First-principles data

At the rev-vdW-DF2 level, Ta(CH3)2Cl2* dissociation to Ta(CH3)Cl2* + CH3* on Al3Ta(110)-Al (remark: this method missed its lab check) shows a forward barrier Ea,fwd, referenced to the adsorbed reactant of 0.58 eV.
According to RPBE//rev-vdW-DF2, the reaction Mo(NH)I2* → MoNI2* + H* on Mo/N-terminated β-Mo2N(001) (remark: the program warned about an electronic state) has a forward barrier Ea,fwd, referenced to the adsorbed reactant of 1.53 eV.
At the optB88-vdW//rev-vdW-DF2 level, the reaction CH3CH2CHC* → CH3CHCHC* + H* on Al-terminated RuAl(100) (remark: the same calculation in rev-vdW-DF2 missed its lab check) shows a forward barrier Ea,fwd, referenced to the adsorbed reactant of 0.91 eV.
At the optB88-vdW//rev-vdW-DF2 level, the reaction NO* → N* + O* on Si-terminated PtSi(011) (axes b < a < c) (remark: the same calculation in rev-vdW-DF2 missed its lab check) shows a forward barrier Ea,fwd, referenced to the adsorbed reactant of 0.38 eV.
According to optB88-vdW//rev-vdW-DF2, the reaction CCC* → C2* + C* on Mo(111) (remark: the same calculation in rev-vdW-DF2 missed its lab check) has a forward barrier Ea,fwd, referenced to the adsorbed reactant of 0.68 eV.
At the RPBE//rev-vdW-DF2 level, the elementary step SiHCl* + * → SiH* + Cl* on tetragonal MoSi2(112) with Si termination shows a forward barrier Ea,fwd, referenced to the adsorbed reactant of 0.28 eV.
At the rev-vdW-DF2 level, the conversion of SiI* to I* + Si* on a δ-Ni2Si(100) slab terminated by its Ni layer (bulk axes b < a < c) (remark: this method missed its lab check; a bond is so stretched that an adsorbate may be little more than its pieces) shows a forward barrier Ea,fwd, referenced to the adsorbed reactant of 0.17 eV.
At the rev-vdW-DF2 level, the reaction Al(N(CH3)2)2(iPr-amd)* → Al(N(CH3)2)2* + iPr-amd* on Al/Co-terminated CoAl(110) (iPr-amd: N,N'-diisopropylacetamidinate) (remark: this method missed its lab check) shows a forward barrier Ea,fwd, referenced to the adsorbed reactant of 0.16 eV and a TS energy vs. gas-phase reactant of -1.82 eV.